Computed values

According to PBE0-D3(BJ)//ωB97X-D3(BJ), the polar dissociation of an isolated RhO(OH)₂ molecule to RhO(OH)⁺ and OH⁻ by electron impact (remark: not checked against measurements) has a thermochemical threshold energy at 0 K of 10.78 eV.
At the ωB97M-V//r²SCAN+rVV10 level, the reaction In(acac)* + F* + Hacac(g) → In(acac)2* + HF(g) at a top In atom (originally bonded to 3 O and 3 F) on fluorinated bixbyite In₂O₃(111) with 3.4 F/nm² (1.78 nm² cell) (remark: not checked against measurements; a state may be metastable) shows a reaction energy of the ligand's uptake of 0.08 eV.
According to ωB97X-D3(BJ), gaseous RhF2Cl⁻ (doublet, anion of: chlorodifluororhodium) (remark: a ground state's spin is unsure) has a Rh-F distance (center to ligand) of 1.921 Å, a Rh-Cl distance of 2.268 Å, a Cl-Rh-F angle of 95 degrees and a F-Rh-F angle of 170 degrees.
According to PBE0-D3(BJ), the gas-phase reaction GaCl2(OH) → GaCl(OH) + Cl has a Ga-Cl distance to the leaving ligand in the reactant of 2.114 Å, a total Wiberg-Mayer bond order to the leaving ligand of 0.97, a relaxed force constant of the bond that breaks of 257 N/m, a Bader charge on the leaving ligand in the reactant of -0.57 e and an electronic dissociation energy to unrelaxed fragments of 412 kJ/mol.
At the hybrid DFT (HSE06) level, fluorine in an interstitial position in ZnInGaO₄ (R3m, no. 160) (ordered model, charge -1) (remark: its small supercell probably lowers the symmetry) shows a distance from F to Ga (the 3 nearest Ga) of 1.97 Å, a stretching force constant between F and Ga (the 3 nearest Ga) of 4.9 eV/Å², a distance from F to O (the 3 nearest O) of 2.23 Å, a stretching force constant between F and O (the 3 nearest O) of 8.7 eV/Å², a distance from F to O (the 4th to 6th nearest O) of 2.42 Å and a stretching force constant between F and O (the 4th to 6th nearest O) of 4.4 eV/Å².
According to B3LYP-D4/C-PCM, the eighth transition state in the aqueous cleavage of the Si-N bond of Si(NH2)3-NHSi(CH3)3 (a cluster model of SiCN) by H3PO4 (3 further explicit waters, etchant at 1 mol/L, associative path; at this point: H transfer) has a Si-N distance (bond to the leaving group) of 1.997 Å and a magnitude of the imaginary frequency of 216 cm-1.
At the DFT (r2SCAN) level, an O atom (bonded to 2 In, 1 Ga and 1 Zn; 3.26 Å from the defect) at an O vacancy (charge 0; the missing O was bonded to 3 In and 1 Zn; nearest metals Zn at 1.8 Å, In at 2.1 Å, In at 2.6 Å, In at 2.7 Å and Ga at 3.1 Å) in amorphous 4:2:3 indium-gallium-zinc oxide (remark: not checked against measurements; a learned potential made the glass; with the core hole its sign may differ) shows an initial-state O 1s binding-energy shift (relative to its element's mean in the defect-free film) of 0.61 eV and an initial-state O 1s binding-energy shift (relative to the same atom without the defect) of 0.17 eV.
At the PBEsol + non-self-consistent spin-orbit coupling on rescaled r²SCAN geometries level, a suspended (001)-oriented film, 1.18 nm in thickness, of NbAs (I4₁md, no. 109) (8 atomic layers, unlike faces with the top one Nb-terminated, with 8.3 N atoms/nm² adsorbed in an ordered layer on the top face, 300 K, current along the more conductive in-plane <100> axis) (remark: not checked against measurements) shows a ballistic conductance per width of 6.86 G₀/nm, a ballistic conductance per cross-sectional area of 0.455 ×10¹⁵ S/m², a ratio to the bulk's ballistic conductance per area of 9.80 and a ratio to the bulk's conductivity (at the same constant relaxation time) of 7.95.
At the r²SCAN + Landauer transport level, nitrogen incorporated interstitially at a Σ = 5 symmetric tilt boundary ((210) boundary plane, [001] rotation axis) in NiAl with the CsCl structure (5.45 solute atoms per nm²) (remark: this method missed its lab check on pure metals' clean boundaries; the solute changed the boundary's structure; may not be converged) shows a specific resistance added to the clean boundary's of 0.984 fΩ m², a specific resistance of 1.80 fΩ m², a mean electron reflection probability of 64.7 % and a Landauer conductance per area of 0.3593 ×10¹⁵ S/m².
According to DFT (r2SCAN), an O atom (bonded to 1 In and 3 Zn; 3.25 Å from the defect) at an O vacancy holding two H (charge 0; as two H on metals; the missing O was bonded to 2 In and 1 Ga; nearest metals Ga at 1.8 Å, In at 2.1 Å, Zn at 3.0 Å, In at 3.2 Å and Zn at 3.4 Å) in amorphous In-Ga-Zn oxide (In:Ga:Zn = 5:1:6) (remark: such values missed their lab check; a learned potential made the glass; includes a lasting rearrangement of the glass) has a quadrupole coupling C_Q of ¹⁷O of 3.54 MHz and a field-gradient asymmetry η of 0.55.
According to r²SCAN+rVV10, the reaction [C2H3O2]* + Ru(tmm)(CO)3 → [C2H3O2]Ru(tmm)(CO)2* + CO (Ru(tmm)(CO)3 = tricarbonyl(trimethylenemethane)ruthenium) at a full inhibitor layer of acetic acid (bound by AcOH → C2H3O2* + ½ H2; 7.4 per nm²), less one molecule per cell, on clean W(110) surface (1.48 nm² cell) (remark: not checked against measurements) has a reaction energy (from the separated reactants to the adsorbed products) of 1.47 eV and a reaction energy (from the separated reactants to the separated products) of 1.60 eV.
According to ωB97M-V/SMD//B3LYP-D4 with no outer waters, [ZnF(H₂O)₅]⁺(aq) + F⁻(aq) ⇌ [ZnF₂(H₂O)₄](aq) + H₂O (remark: this method missed its lab check; the method's mean absolute error on like measurements is 8.1 log units) has a log10 of the binding constant at 25 °C of 11.4 and a standard Gibbs energy of reaction at 25 °C of -64.9 kJ/mol.